| Formula | Space group | Functional | Result |
|---|---|---|---|
| Rh2Pt2Cu | C2/m | r2SCAN | (ρλ)_max (worst transport axis) 9.49 ×10⁻¹⁶ Ω m² |
| Ca3Pd4Sb4 | Immm | r2SCAN | (ρλ)_max (worst transport axis) 37.0 ×10⁻¹⁶ Ω m² |
| Sc3Ni4Ge2Si2 | Immm | r2SCAN | (ρλ)_max (worst transport axis) 33.8 ×10⁻¹⁶ Ω m² |
| NbV3C2As2 | P3m1 | r2SCAN | (ρλ)_max (worst transport axis) 13.5 ×10⁻¹⁶ Ω m² |
| HfTi3C2S2 | P3m1 | r2SCAN | (ρλ)_max (worst transport axis) 48.5 ×10⁻¹⁶ Ω m² |
| Cu5Ge2Te7 | C2 | r2SCAN+rVV10 | (ρλ)_max (worst transport axis) 52.4 ×10⁻¹⁶ Ω m² |
| La6RhZn2 | P-62m | r2SCAN | (ρλ)_max (worst transport axis) 36.7 ×10⁻¹⁶ Ω m²; current spin polarisation P 6 % |
| PtTe | R-3m | r2SCAN+rVV10 | (ρλ)_max (worst transport axis) 16.9 ×10⁻¹⁶ Ω m² |